Simulation summary

- Ta(CH₃)₃Cl₂* → Ta(CH₃)₃Cl* + Cl* over Al-terminated Al₃Ta(110) in the presence of 3.6 CH₃CH(CH₂)CH₃ per nm², cell cross-section 1.4 nm^2: RPBE//rev-vdW-DF2 (remark: the barrier may be too high, as the path starts above the reactants' lowest state; the saddle has no imaginary mode on a rigid slab; the layer rearranges into a higher form than its reference, and a lower one may exist; it binds differently on the clean surface) energy of the transition state less that on the clean surface, both relative to the gas 1.29 eV
- elementary step SiCl₄* → SiCl₃* + Cl* on the Pt-precovered (10.1 per nm²) Si-terminated PtSi(011) surface, axes b < a < c, cell cross-section 1.58 nm^2: harmonic transition-state theory on RPBE//rev-vdW-DF2 log10 of the reaction probability per collision from the gas (300 °C) -10.2
- bixbyite In2O3 (space group Ia-3), C on O's site, charge +3, spin 1/2, about C1 symmetry: DD-PBE0 on HSE06 geometries (remark: this charge is never the stable one) net spin on all the C atoms 0.07 electrons, net spin on all the In atoms 0.51 electrons, net spin on all the O atoms 0.43 electrons
- a-InGaO (In:Ga = 1:2), O atom (bonded to 1 In and 3 Ga; 3.64 Å from the defect) at an O vacancy (charge +2; the missing O was bonded to 2 Ga; nearest metals Ga at 2.2 Å, Ga at 2.7 Å, Ga at 2.9 Å, In at 3.4 Å and In at 3.5 Å): r2SCAN (remark: such values missed their lab check; a learned potential made the glass) quadrupole coupling C_Q of ¹⁷O -4.32 MHz, field-gradient asymmetry η 0.35
- sinoite (Si₂ON₂), phosphorus replacing silicon: r2SCAN distance from the P atom to its nearest neighbour, N (charge -3) 1.74 Å, displacement of the P atom from the lattice site (charge -3) 0.59 Å
- α-Al₂O₃, ruthenium replacing aluminum, charge -2, spin 1/2, about C1 symmetry, nucleus: O with 4 Al at 1.84 to 2.02 Å, 4.77 Å from the atom with the most spin: HSE06 (remark: this charge is never the stable one) isotropic ¹⁷O hyperfine coupling a -5.74 MHz, axial ¹⁷O hyperfine coupling b (A∥ = a + 2b) -0.70 MHz, quadrupole coupling eQVzz/h of ¹⁷O 3.47 MHz, field-gradient asymmetry η 0.36, net spin on the atom (in its Voronoi cell) 0.005 electrons, net s spin on the atom (in its PAW sphere) 0.001 electrons
- C diffusion along the Σ13 (431)[-111] symmetric tilt grain boundary in fcc Cu: PBEsol (remark: the same calculation in r2SCAN missed its lab check) migration barrier of the interstitial C (along [-111]) 0.88 eV, migration barrier of the interstitial C (along [2-57]) 1.15 eV
- thermal ALD of Pt on Pt(111) from PtF6, then H2O, doses: 10 Pa for 2 s then 100 Pa for 10 s, with 5 s purges: a mean-field microkinetic model on optB88-vdW//rev-vdW-DF2 (worse than guessing on published processes) (remark: this model missed its lab check; saturation is unsure, as dense layers rebuild the surface; etching; that may be false, as this functional puts deposition too far uphill) net Pt growth per cycle (300 °C) -0.56 atoms/nm², net Pt growth per cycle (400 °C) -0.64 atoms/nm²
- monoclinic ZrO₂(1̄11) hydroxylated to 4.5 bridged OH groups/nm², surface O atom (bonded to 3 Zr, and to Hf of the adsorbate; 1.0 Å below the adsorbate-free surface's top heavy atom) beside the adsorbed product of the step O-Hf(NEtMe)3* + H2O → O-Hf(NEtMe)2(OH)* + HNEtMe (earlier: Hf(NEtMe)4 binds at O-H and loses NEtMe as HNEtMe), θ = 0.75 nm⁻²: PBEsol ΔSCF on r²SCAN+rVV10 geometries (remark: its lab check passed, but had no case like this; the product may have lower forms) core-level O 1s binding energy (from the vacuum level of the adsorbate-free surface, calibrated to one measured line) 534.77 eV, core-level O 1s binding-energy shift (relative to the substrate's own line) -0.06 eV
- zinc-blende GaAs, vacancy on the gallium sublattice paired with selenium replacing arsenic, most stable geometry for each charge state: r2SCAN lowest principal value of the elastic dipole (positive if it expands the crystal) (charge -2, Fermi level at the valence band top) -5.9 eV, middle principal value of the elastic dipole (positive if it expands the crystal) (charge -2, Fermi level at the valence band top) -5.9 eV, highest principal value of the elastic dipole (positive if it expands the crystal) (charge -2, Fermi level at the valence band top) -5.3 eV
- silicon-rich hydrogenated amorphous silicon nitride (SiN:H) with 13% H (modelled as Si52N56H16), reaction Si-Si + HCl → Si-Cl + H-Si of one molecule with one Si-Si bond, at one 2.44 Å bond picked as typical, with the attacked Si bonded to 3 N and 1 Si, and the leaving Si to 3 N and 1 Si at angles of 90°, 114° and 119° to the bond: PBE0-D3(BJ) on r²SCAN+rVV10 geometries (remark: barely checked against measurements; the glass is a bond-switching model; probably about 0.2 eV too low, to judge by coupled cluster on molecules) transition-state energy (relative to the free gas and the empty glass) 3.57 eV, activation barrier (from the molecule's lowest state beside the bond) 0.09 eV
- gas-phase insertion Pt(CH3)3Cp + SiHCl → Pt(SiHClCH3)(CH3)2Cp: transition-state theory with Eckart tunneling on PW6B95-D3(BJ)//ωB97X-D3(BJ) (remark: the same calculation in ωB97M-V missed its lab check on rates; may be far slower at low pressure; another path may be far faster) log10 of the rate constant in cm³ molecule⁻¹ s⁻¹ (100 °C, high-pressure limit) -17.0, log10 of the rate constant in cm³ molecule⁻¹ s⁻¹ (200 °C, high-pressure limit) -16.7, log10 of the rate constant in cm³ molecule⁻¹ s⁻¹ (300 °C, high-pressure limit) -16.6, log10 of the rate constant in cm³ molecule⁻¹ s⁻¹ (400 °C, high-pressure limit) -16.4
- reactant complex of the gas-phase addition W((CH3)3CN)2(N(CH3)2)2 + N2H4 → W((CH3)3CNH)((CH3)3CN)(N(CH3)2)2(NH2NH), spin singlet: r²SCAN-D4//ωB97X-D3(BJ) (remark: not checked against measurements) enthalpy at 298 K relative to the separated reactants -25.3 kJ/mol
- In-Ga-Zn oxide (amorphous, 1:3:6 metal atomic ratio), H atom (neighbours Ga at 1.64 Å (which has 3 O), Zn at 2.00 Å (3 O); nearest O at 2.72 and 2.80 Å) at an O vacancy holding one H (charge -1; as H on metal; the missing O was bonded to 1 Ga and 2 Zn; nearest metals Ga at 1.8 Å, Zn at 1.9 Å, Zn at 2.5 Å, Ga at 2.9 Å and Zn at 3.4 Å): HSE06 on r²SCAN geometries (remark: such values missed their lab check, which had only other elements; a learned potential made the glass; it may ionize in a larger cell; metals trap two of the electrons, and in HSE06 such forms are almost never as stable as charge +1) quadrupole coupling C_Q of ²H 0.070 MHz, field-gradient asymmetry η 0.10
- unsupported (011) nanosheet comprising 8 cationic layers of orthorhombic Pca21-HfO₂, polar c axis, bare surfaces: LDA on r²SCAN+rVV10 geometries (remark: not checked against measurements; includes the effect of the field from its faces' net charge; it may have no barrier to the lower form; only metastable) excess energy per surface area (mean of both faces, relative to the crystal) 1.980 J/m², energy relative to the bulk monoclinic (P21/c) phase 622.2 meV per cation
- low quartz (SiO₂), lithium interstitial paired with carbon replacing oxygen, spin-polarized, total moment 2 μB at charge state +1 and 1 μB at charge state 0, not the lowest-energy structure but a metastable one at charge state +1: r2SCAN (remark: the pair isn't bound at some charges; this method missed its lab check) transition level above valence band (+1/0) 0.89 eV, transition level below conduction band (+1/0) 5.72 eV
- C (space group Fd-3m), S on C's site, charge +1, spin 1/2, about C3v symmetry, nucleus: C with 4 C at 1.53 to 1.55 Å, 3.9 Å from the atom with the most spin, mean of 6 alike: PBEsol on HSE06 geometries isotropic ¹³C hyperfine coupling a 7.71 MHz, axial ¹³C hyperfine coupling b (A∥ = a + 2b) 0.51 MHz, net spin on the atom (in its Voronoi cell) 0.005 electrons
- interstitial oxygen near the 4H-SiC(112̄0)/SiO₂ interface, 1.7 Å into the 4H-SiC from interface 2, bonded to 3 Si at charge +2, bonded to 1 C + 1 Si at charge -2: HSE06 (remark: one site in one model; this method missed its lab check) isotropic C-13 hyperfine coupling of the atom with the most spin (charge state -1) 68.8 MHz
- Mg adatom on free-standing O-doped 1H-MoSe₂ monolayer (one upper-face Se replaced by O), transition state for permeation through the layer: r²SCAN+rVV10 height above the sheet's mid-plane -1.51 Å, Bader charge of Mg 1.64 e, Hirshfeld moment of Mg 0.03 μB, net spin moment 0.0 μB, shortest Mg-O distance 2.06 Å, shortest Mg-Se distance 2.32 Å
- Si(100)-(2×1):Cl (one Cl per dimer atom) after exchange of 3.4 Cl per nm² for F, one impact of a neutral 25 eV Ar atom, incidence normal to the surface, impact site 0.1 Å from the uppermost Si atom, passing 0.58 Å from F sitting 1.5 Å above the top and 0.10 Å from Si sitting at the top, target at 0 K, taken at the strongest force on the projectile: PBEsol on r²SCAN geometries (remark: not checked against measurements; one trajectory, not a mean) potential energy (relative to the slab at rest and the projectile far away) 8.30 eV
- substitutional Re on the Ta site in amorphous Ta₇₅Si₂₅, mean value over the sites sampled: PBEsol on r²SCAN geometries (remark: not checked against measurements; a learned potential made the glass) substitution energy (against bulk Re and bulk Ta) -0.38 eV
- O interstitial in low-density amorphous InGaZnO₄ (5.53 g/cm³), at a site where it rests at charge 0 as a peroxide ion, with O bonded to Zn at 2.00 Å, Ga at 2.05 Å, In at 2.38 Å, and O bonded to Zn at 1.97 Å, Zn at 2.11 Å, Fermi level at the conduction band minimum, against ½O2: DD-PBE0 (remark: a learned potential made the glass; not checked against measurements, and a related check on crystals missed; a single hole may be bound too weakly; one site in one model; includes a lasting rearrangement of the glass) formation energy (charge -1) -0.50 eV
- reaction Rh(C2H4)2(acac)* → Rh(C2H4)(acac)* + C2H4* on Rh(211) precovered with 11.2 H per nm², 1.78 nm² cell, acac: acetylacetonate: harmonic transition-state theory on optB88-vdW//rev-vdW-DF2 (remark: the same calculation in rev-vdW-DF2 missed its lab check on clean surfaces' barriers; DFT didn't follow the whole path; may be too fast, as any rise to the separated fragments isn't counted) log10 of the forward rate constant in s⁻¹ (200 °C) 11.1, log10 of the forward rate constant in s⁻¹ (300 °C) 11.4, log10 of the forward rate constant in s⁻¹ (400 °C) 11.7, log10 of the reaction probability per collision from the gas (300 °C, if the layer doesn't block it) 0.0
- adsorbate-free Ta(110), Ga atom (in C2H5Ga; bonded to C, and to 3 Ta of the surface) of reacted GaEt3 (split into C2H5Ga (on Ta), C2H5 (on Ta), C2H4 (on Ta) and H (on Ta)), θ = 0.81 nm⁻²: PBEsol ΔSCF on r²SCAN+rVV10 geometries (remark: its lab check passed, but had no case like this; its calibration, in a metal, may not carry over; other products may be lower) core-level Ga 2p3/2 binding energy (from the Fermi level, calibrated to one measured line) 1115.94 eV
- luzonite-type AlGa₃As₄, gold replacing gallium, atomically ordered alloy: r²SCAN with HSE06 band edges lowest stable charge -2 e
- 4H-SiC, boron replacing carbon paired with aluminum replacing silicon, most stable geometry for each charge state: HSE06 (remark: not checked against measurements) change in formation energy at a hydrostatic volume change of -1.5% (charge -1, Fermi level at the valence band top) 183 meV, change in formation energy at a hydrostatic volume change of +1.5% (charge -1, Fermi level at the valence band top) -182 meV, change in formation energy at -2% biaxial strain in the (001) plane (charge -1, Fermi level at the valence band top) 286 meV, change in formation energy at +2% biaxial strain in the (001) plane (charge -1, Fermi level at the valence band top) -492 meV, change in formation energy at -1% strain under uniaxial stress along [100] in the most favourable orientation (charge -1, Fermi level at the valence band top) -21 meV, change in formation energy at +1% strain under uniaxial stress along [100] in the most favourable orientation (charge -1, Fermi level at the valence band top) -155 meV
- InAl3As4 (space group P-43m), interstitial Si, an ordered alloy: DD-RSH-CAM (remark: a lower state may be missing; this method missed its lab check) transition level above valence band (+2/0) 1.09 eV, transition level below conduction band (+2/0) 1.17 eV
- wurtzite AlN (space group P6₃mc), vacancy on the aluminum sublattice paired with yttrium replacing aluminum, charge -3, atom: Y with 5 N at 2.08 to 2.48 Å, part of the defect: PBEsol ΔSCF on r²SCAN geometries (remark: such values missed their lab check, which had only other elements) core-level Y 3d binding-energy shift (relative to Y on Al's site at charge 0) -1.50 eV
- first intermediate in the aqueous cleavage of the Zr-O bond of Zr(OSiH3)2(OH)-OSiH3 (a cluster model of a silicate of Zr) by F⁻, 3 further explicit waters, etchant at 1 mol/L, a path on which the metal first binds the new group; at this point: with the bond whole and a new group other than water on the metal: ωB97M-V/SMD//B3LYP-D4 Zr-O Wiberg bond order (bond to the leaving group) 0.75, intrinsic atomic orbital charge on the central Zr 1.71 e, intrinsic atomic orbital charge on the leaving O -0.95 e, Zr-F Wiberg bond order (new bond) 0.59
- gaseous Co(O)H2, name: dihydridooxocobalt: binary-encounter-Bethe (BEB) theory on G0W0 levels//ωB97X-D3(BJ) (remark: not checked against measurements; a species has a lower, rearranged form) total electron-impact ionization cross section at 10 eV 0.00599 Å², total electron-impact ionization cross section at 12 eV 0.157 Å², total electron-impact ionization cross section at 15 eV 0.741 Å², total electron-impact ionization cross section at 20 eV 1.93 Å², total electron-impact ionization cross section at 30 eV 3.57 Å², total electron-impact ionization cross section at 50 eV 5.18 Å²
- In-Ga-Zn oxide (amorphous, 1:1:2 metal atomic ratio), O atom (bonded to 1 Ga and 2 Zn; 2.90 Å from the defect) at an O vacancy holding two H (charge +2; as one H on metal and a hydroxyl; the missing O was bonded to 1 Ga and 2 Zn; nearest metals Ga at 1.9 Å, Zn at 2.0 Å, Zn at 2.5 Å, Ga at 3.3 Å and Zn at 3.4 Å): r2SCAN (remark: not checked against measurements; a learned potential made the glass; without the cell's charged background, about 0.2 eV higher per unit of positive charge; with the core hole its sign may differ) initial-state O 1s binding-energy shift (relative to its element's mean in the defect-free film) -0.05 eV, initial-state O 1s binding-energy shift (relative to the same atom without the defect) 0.25 eV
- intermediate in the gas-phase exchange of ligands between Ta(CH₃O)₅ and SiH₂Cl₂ to give Ta(CH₃O)₄Cl and SiH₂ClOCH₃, spin multiplicity 1, containing both the breaking and the forming bonds: r²SCAN-D4//ωB97X-D3(BJ) (remark: not checked against measurements) enthalpy at 298 K relative to the separated reactants -38.5 kJ/mol